DFT results

Calculations on Cu2ZnTiSe4 (I-42m) with SevenNet-0 (machine-learned potential) yield an incompressibility of 56 GPa.
Calculations on SrCu4Sn (F-43m) with r²SCAN yield an incompressibility of 87 GPa.